Calculations on Mo4Se3 [R-3m] with r2SCAN+rVV10 yield a minimum optical phonon frequency ω_min at the Γ point (imaginary modes negative) of -34.64 cm⁻¹.
Calculations on BaCaO6RaTe [F-43m, No. 216] with r2SCAN+D3(BJ) yield a minimum optical phonon frequency ω_min at the Γ point (imaginary modes negative) of 87.59 cm⁻¹, a mean high-frequency relative permittivity of 3.715, a directionally averaged long-wavelength refractive index of 1.927 and a ne − no of 0.000.
Calculations on Te2V [P-3m1, No. 164] (+2.4% shear strain between [1-100] and [0001]) with HSE06+D3(BJ) yield a minimum optical phonon frequency ω_min at the Γ point (imaginary modes negative) of 104.7 cm⁻¹.
With PBEsol, we obtain for Ag2Rh3Sb [P-3m1, No. 164] (+1.2% biaxial strain in the (0001) plane) a minimum optical phonon frequency ω_min at the Γ point (imaginary modes negative) of 77.75 cm⁻¹.